Calculated properties

Compound; Case; Theory; Remark; Result
MoSi₂ thermal ALD using Mo(C₆H₆)₂ first, Si₂Cl₆ second and H₂ third, on the Mo/Si-terminated tetragonal MoSi₂(110) substrate; doses: 10 Pa for 2 s then 100 Pa for 10 s then 100 Pa for 10 s, with 5 s purges; a mean-field microkinetic model on r2SCAN+rVV10//rev-vdW-DF2 (worse than guessing on published processes); "this model missed its lab check; the model has no sink for the precursor's carbon, so any that stays limits growth; some by-products' volatility is assumed; no growth of MoSi2; that may be false, as this functional puts deposition too far uphill"; "net Mo growth per cycle (200 °C) 0.030 atoms/nm²; net Si growth per cycle (200 °C) 0.060 atoms/nm²"
thermal ALD of Mo on Mo(110) using Mo(C₆H₆)(CO)₃ and CH₃OH; doses: 10 Pa for 2 s then 100 Pa for 10 s, with 5 s purges; a mean-field microkinetic model on r2SCAN+rVV10//rev-vdW-DF2 (worse than guessing on published processes); "this model missed its lab check; the model has no sink for the precursor's carbon, so any that stays limits growth; saturation is unsure, as dense layers rebuild the surface; no growth of Mo, with solid C favoured; that may be false, as this functional puts deposition too far uphill"; net Mo growth per cycle (300 °C) 0.00 atoms/nm²
thermal ALD of Mo5Si3 on Si-terminated Mo5Si3(110) from MoO2Cl2, then SiH4; doses: 10 Pa for 2 s then 100 Pa for 10 s, with 5 s purges; a mean-field microkinetic model on r2SCAN+rVV10//rev-vdW-DF2 (worse than guessing on published processes); "this model missed its lab check; some by-products' volatility is assumed; saturation is unsure, as dense layers rebuild the surface; no growth of Mo5Si3, with solid SiO2 favoured; that may be false, as this functional puts deposition too far uphill"; "net Mo growth per cycle (400 °C) 0.00 atoms/nm²; net Si growth per cycle (400 °C) 0.00 atoms/nm²"